GGA-PBEsol gives neutral interstitial oxygen in RbTl3I4 in Cmmm, #65 (simulation box of 32 atoms) a maximum host-atom displacement of 0.919 Å. r²SCAN predicts that a neutral La vacancy in La2MnZnN in P4/mmm (30-atom cell) has a maximum host-atom displacement of 0.126 Å. r²SCAN gives a neutral Sb vacancy in Sr2SbSnAs in P-1 (30-atom cell) a maximum host-atom displacement of 0.317 Å. GGA-PBEsol predicts that neutral interstitial germanium in La3Pt4Ge2 in C2/m, #12 (simulation box of 27 atoms) has a maximum host-atom displacement of 1.363 Å. r²SCAN predicts that neutral interstitial magnesium in Mg14GaSn in P-6m2, #187 (simulation box of 32 atoms) (remark: doubtful: a label or description may not fit the structure that was computed) has a maximum host-atom displacement of 2.740 Å. rVV10 gives neutral interstitial oxygen in Mo3VSe8 in Imm2, #44 (simulation box of 24 atoms) a maximum host-atom displacement of 0.581 Å. r²SCAN predicts that a neutral Ga interstitial in HfCo2Ga in P63/mmc (32-atom cell) (remark: doubtful) has a maximum host-atom displacement of 2.347 Å. r²SCAN gives a neutral platinum antisite on the aluminum site (next to 6 Al and 8 Ni) in PtNi5Al6 in Pmmm, #47 (simulation box of 24 atoms) a maximum host-atom displacement of 0.158 Å. r²SCAN gives neutral interstitial lithium in GaAl7P8 in P3m1, #156 (simulation box of 48 atoms) a maximum host-atom displacement of 0.127 Å. r²SCAN gives neutral interstitial tellurium in MgMnTeO6 in P312, #149 (simulation box of 27 atoms) (remark: not the ground state) a maximum host-atom displacement of 2.104 Å. r²SCAN gives neutral interstitial carbon in epsilon-iron carbide (simulation box of 24 atoms) (remark: doubtful: the cell's symmetry or starting geometry may have kept it from a lower structure) a maximum host-atom displacement of 0.197 Å. GGA-PBEsol predicts that a neutral H interstitial in Cu6CrO8 in Fm-3m (30-atom cell) has a maximum host-atom displacement of 0.508 Å. r²SCAN predicts that a neutral Li interstitial in La2NiTiO6 in R-3 (30-atom cell) (remark: not the ground state) has a maximum host-atom displacement of 0.645 Å. r²SCAN predicts that neutral interstitial oxygen in Sr3Ta4O12 in Im-3, #204 (simulation box of 38 atoms) has a maximum host-atom displacement of 0.888 Å. r²SCAN predicts that neutral interstitial hydrogen in CsCl-type CaPd in Pm-3m, #221 (simulation box of 32 atoms) has a maximum host-atom displacement of 0.088 Å. r²SCAN predicts that neutral interstitial barium in barium iron tantalate (Ba2FeTaO6) in P4/mmm, #123 (simulation box of 30 atoms) (remark: not the ground state) has a maximum host-atom displacement of 1.084 Å. GGA-PBEsol gives neutral interstitial copper in BaIrRhCu in R3m, #160 (simulation box of 32 atoms) a maximum host-atom displacement of 0.319 Å. r²SCAN predicts that neutral interstitial arsenic in In3GaAs3Sb in P1, #1 (simulation box of 32 atoms) has a maximum host-atom displacement of 1.281 Å. r²SCAN predicts that a neutral In interstitial in Sc2InN in R-3m (28-atom cell) has a maximum host-atom displacement of 0.663 Å. r²SCAN predicts that a neutral F interstitial in Sr3GeN3 in R-3 (28-atom cell) has a maximum host-atom displacement of 0.196 Å. r²SCAN gives neutral interstitial nitrogen in MgZr3N in Cmcm, #63 (simulation box of 30 atoms) a maximum host-atom displacement of 0.123 Å. r²SCAN predicts that a neutral O interstitial in Pd5Si in Cmcm (36-atom cell) has a maximum host-atom displacement of 0.200 Å. r²SCAN predicts that neutral interstitial hydrogen in Rh3Bi2S2 in I213, #199 (simulation box of 28 atoms) has a maximum host-atom displacement of 0.428 Å. r²SCAN gives a neutral oxygen vacancy (next to 1 Ru) in Sr4RuFeO8 in Cmmm, #65 (simulation box of 28 atoms) a maximum host-atom displacement of 0.156 Å. r²SCAN predicts that neutral interstitial tellurium in SrCuTeO6 in P312, #149 (simulation box of 27 atoms) has a maximum host-atom displacement of 2.857 Å. GGA-PBEsol predicts that neutral interstitial tin in L12 lanthanum tristannide in Pm-3m, #221 (simulation box of 32 atoms) has a maximum host-atom displacement of 0.598 Å. r²SCAN gives a neutral In interstitial in In2GaTe3 in P-3m1 (24-atom cell) a maximum host-atom displacement of 3.086 Å. r2SCAN+rVV10 predicts that neutral interstitial tellurium in WMoS2Te2 in P-3m1, #164 (simulation box of 48 atoms) has a maximum host-atom displacement of 0.837 Å. r²SCAN predicts that neutral interstitial oxygen in Ta11Ru in C2/m, #12 (simulation box of 24 atoms) has a maximum host-atom displacement of 0.308 Å. r2SCAN+D3(BJ) gives neutral interstitial bromine in ZrSe2Br2 in P-1, #2 (simulation box of 30 atoms) a maximum host-atom displacement of 0.389 Å. r²SCAN gives neutral interstitial hydrogen in NiCu15 in P-6m2, #187 (simulation box of 48 atoms) a maximum host-atom displacement of 0.048 Å. r²SCAN predicts that a neutral oxygen vacancy in hafnium germanate (HfGeO4) in C2/c, #15 (simulation box of 24 atoms) has a maximum host-atom displacement of 0.317 Å.